| compound | space group | system | method | result |
|---|---|---|---|---|
| Ba2Ta5O9 | P4/mmm | N atom occupying an O lattice site (N_O) (site 1 of 4), on 1 of 18 sublattice sites | TM | DOS within ~0.4 eV of EF 0.168 states/eV per atom |
| BaSrZn2SiSn | P3m1 | neutral Zn self-interstitial (Zn_i), supercell size: 24 atoms | HSEsol | DOS within ~0.4 eV of EF 0.256 states/eV per atom |
| Zr5AgIn3 | P63/mcm | neutral Zr vacancy (14-fold site), 36-atom cell | DFT-PBEsol | DOS within ~0.4 eV of EF 0.873 states/eV per atom |
| V2Nb2C3Si | P3m1 | - | r2SCAN+rVV10 | DOS within ~0.4 eV of EF 0.526 states/eV per atom |
| NbIr4Al5 | P4/mmm | Cd substituting for Al (site 3 of 3), 1 in 20 | DFT-PBEsol | DOS within ~0.4 eV of EF 0.258 states/eV per atom |
| CoNi3Cu4 | Cmm2 | neutral Ni antisite on the Cu site (Ni_Cu) (site 3 of 3), supercell size: 32 atoms | DFT-PBEsol | DOS within ~0.4 eV of EF 1.102 states/eV per atom; spin polarization P close to the Fermi level -51.77 %; total magnetic moment per cell 11.29 μ_B; maximum local spin moment 1.626 μ_B |
| SrRh4Si3 | P4/mmm | neutral Si vacancy (V_Si) (8-fold site), supercell size: 32 atoms | DFT-PBEsol | DOS within ~0.4 eV of EF 0.468 states/eV per atom |
| Ba2SrZn | P4/mmm | - | DFT-r2SCAN | DOS within ~0.4 eV of EF 1.042 states/eV per atom |
| MgHgF2 | R-3m | - | DFT-r2SCAN | DOS within ~0.4 eV of EF 0.058 states/eV per atom |
| NbPt5Pd2 | I4/mmm | Mo atom occupying a Nb lattice site (Mo_Nb), on 1 of 5 sublattice sites | optB86b-vdW | DOS within ~0.4 eV of EF 0.961 states/eV per atom |
| CoAg | P-3m1 | Au atom occupying an Ag lattice site (Au_Ag), on 1 of 18 sublattice sites | WC | DOS within ~0.4 eV of EF 0.708 states/eV per atom; spin polarization P close to the Fermi level -55.68 %; total magnetic moment per cell 30.93 μ_B; maximum local spin moment 1.785 μ_B |
| EuIrAl4Si2 | P4/mmm | Zr atom occupying a Eu lattice site (Zr_Eu), on 1 of 4 sublattice sites | DFT-PBEsol | DOS within ~0.4 eV of EF 0.491 states/eV per atom; spin polarization P close to the Fermi level 42.20 %; total magnetic moment per cell 20.6 μ_B; maximum local spin moment 6.758 μ_B |